{"formula": "Al3C2N", "sg": "R-3m, no. 166", "xc": "r2SCAN meta-GGA", "ρ [g/cm^3]": 2.94, "E_hull (compound itself excluded from the hull) [meV/atom]": 139, "cohesive energy per atom [eV/atom]": 5.67, "D(EF) [per eV per atom]": 0.12}
{"formula": "Zr2BiS", "sg": "R-3m, no. 166", "xc": "r2SCAN meta-GGA", "ρ [g/cm^3]": 8.06, "E_hull (compound itself excluded from the hull) [meV/atom]": 120, "cohesive energy per atom [eV/atom]": 5.20, "D(EF) [per eV per atom]": 0.53}
{"formula": "MnScN2", "sg": "P-3m1, no. 164", "xc": "r2SCAN meta-GGA", "ρ [g/cm^3]": 5.37, "E_hull (compound itself excluded from the hull) [meV/atom]": 309, "cohesive energy per atom [eV/atom]": 5.28}
{"formula": "Y3SbO7", "sg": "P21/c, no. 14", "xc": "r²SCAN+rVV10", "ρ [g/cm^3]": 5.71, "cohesive energy per atom [eV/atom]": 6.47}
{"formula": "Cr5B", "sg": "Pmmn, no. 59", "xc": "r2SCAN meta-GGA", "ρ [g/cm^3]": 6.63, "E_hull (compound itself excluded from the hull) [meV/atom]": 21, "cohesive energy per atom [eV/atom]": 4.06, "D(EF) [per eV per atom]": 0.29}
{"formula": "LuMgTiH7", "sg": "P-1, no. 2", "xc": "r²SCAN+rVV10", "ρ [g/cm^3]": 5.17, "E_hull (compound itself excluded from the hull) [meV/atom]": 47, "cohesive energy per atom [eV/atom]": 3.26, "D(EF) [per eV per atom]": 0.09}
{"formula": "Cu2Hg2O5", "sg": "P1, no. 1", "xc": "r²SCAN+rVV10", "ρ [g/cm^3]": 9.28, "E_hull (compound itself excluded from the hull) [meV/atom]": 34, "cohesive energy per atom [eV/atom]": 3.21}
{"formula": "BaLa3Y2ScHfO12", "sg": "P1, no. 1", "xc": "r2SCAN meta-GGA", "ρ [g/cm^3]": 6.52, "E_hull (compound itself excluded from the hull) [meV/atom]": 32}